{"formula": "As dangling bond backed by one each of As, Ga and In, with a NH2 group added, near the interface of Al2O3 on As-terminated In0.5Ga0.5As(001)", "case": "In0.5Ga0.5As side of interface 2 with Al2O3 (lower In0.5Ga0.5As(001) face, As-terminated), distance 1.3 Å", "xc": "r²SCAN", "remark": "one site in one model; shallow levels aren't counted; a lower structure may be missing; the passivant also bonds to other atoms; its depth differs with its charge", "charge state stable throughout the band gap of In0.5Ga0.5As [e]": 0.00}